Simulation summary

- β-ZrF₄ (-111) surface, ligand transfer F* + AlCl(CH3)2 → CH3* + AlFCl(CH3), which hands CH3 to a top Zr atom (originally bonded to 6 F), cell area 1.80 nm²: r²SCAN+rVV10 length of the C–Zr bond formed in the reaction, in the product geometry 2.18 Å